Calculated properties

| formula | space group | case | theory | remark | result |
|---|---|---|---|---|---|
| silver antimony disulfide (AgSbS2) | P2/c | (010)-oriented surface, slab thickness = 11.4 Å | HSE06 | - | surface energy 0.12 J/m^2 |
| ScCoPdAl | F-43m | neutral antisite cobalt on the aluminum sublattice, supercell of 32 atoms | r2SCAN | - | near-Fermi-level density of states (DOS, window half-width ≈ 0.4 eV) 0.370 states/eV per atom; spin polarisation of the electronic states near the Fermi level 28.38 %; net spin magnetic moment per cell 9.999 μ_B; maximum site-projected spin moment 2.086 μ_B |
| Sc2HfIr2(11-20) | P-3m1 | slab thickness = 4.5 Å | r2SCAN+SOC | - | WF 3.56 eV |
| GaAl2PSb2 | P3m1 | - | r2SCAN | - | unit cell dimension a 4.190 angstrom; cell parameter along the c axis 20.59 angstrom |
| ScZrIn(10-10) | P6_3/mmc | slab thickness = 8.6 Å | r2SCAN | doubtful: the cells may differ in a second way, such as a distortion that only some of them made, so their differences needn't come from the stated change | near-Fermi-level density of states (DOS, window half-width ≈ 0.2 eV) 1.109 states/eV per atom |
| PtPdSi | Pnma | - | r2SCAN | - | unit cell dimension a 6.445 angstrom; lattice parameter b 3.743 angstrom; cell parameter along the c axis 7.217 angstrom |
| KFeAgF6 | C2 | neutral vacant fluorine site (site 1 of 3), supercell of 27 atoms | r2SCAN+rVV10 | - | net spin magnetic moment per cell 13 μ_B; maximum site-projected spin moment 4.082 μ_B |
| HfS2Br2 | - | Te substituting for S (site 2 of 2) in a sheet, 1 in 12 | r2SCAN | - | ionization potential (IP) 6.13 eV |
| K2SrBe2F8 | R-3m | B substituting for Be, 1 in 8 | HSE06 | doubtful: it includes the strain energy of another functional's geometry | substitution energy 5.63 eV |
| WSSe | Pnnm | sheet, 3 layers | mTASK | - | average electron effective mass 0.29 m_0 |
| Tl3ClBr2(001) | Immm | slab thickness = 13.7 Å | r2SCAN | - | calculated Eg 3.03 eV |
| BeZn3SeTe3 | Cm | neutral vacant selenium site, 32-atom cell, μi = μi(pure element) | HSE06 | - | formation energy 3.75 eV |